First-principles data

formula; system; method; remark; initial-state adsorption energy ΔE_ads (negative if energetically favourable) [eV]; final-state energy with the by-product desorbed, referenced to the isolated reactants [eV]; ΔE from infinitely separated reactants to infinitely separated products for the best of the sites tested [eV]; energy of the adsorbed products relative to the separated reactants, prior to desorption [eV]; energy change on desorption of the product molecule (adsorbed → gas) [eV]
α-cristobalite SiO2(101) with 4.9 single silanols per nm²; "reaction Sn-O-H* + LaCp3 → Sn-O-La(C5H5)2* + CpH (next cycle's ligand exchange; following O-H* + SnCl4 → O-SnCl3* + HCl and then O-SnCl3* + H2O → O-SnCl2(OH)* + HCl and then O-SnCl2(OH)* + H2O → O-SnCl(OH)2* + HCl and then O-SnCl(OH)2* + H2O → O-Sn(OH)3* + HCl; the grafted Sn is bonded to one O and one OH of the surface), 1.63 nm² cell"; r²SCAN+rVV10; "not checked against measurements; the starting surface has a lower form"; -1.61; -0.15; -0.70; -1.25; 1.10